Simulation summary

Q: What does vdW-DF2 give for pyridine adsorbate on pristine ZrN(100) (molecular adsorption, coverage 0.73 nm⁻²)?
A: The shortest bond from adsorbate N to surface Zr is 2.25 Å.

Task: estimate the r2SCAN+rVV10 result for NMe3 adsorbed on bare monoclinic ZrO2(-111) (molecular adsorption, coverage 0.75 nm⁻²).
Answer: shortest bond from adsorbate N to surface Zr 2.53 Å and largest change in C-N bond length on adsorption 0.029 Å